Cd7Pb (space group P4/mmm) | PET-OMat-S (machine-learned potential) | B_0 36 GPa
SiSn (space group P63mc) | DFT-PBEsol | density 4.537 g/cc | mean distance to the closest neighbouring atom 2.590 angstrom | cell length a 4.223 angstrom | c-axis lattice parameter 6.958 angstrom | mean distance d_avg of the 4 nearest atoms from the Sn site 2.594 angstrom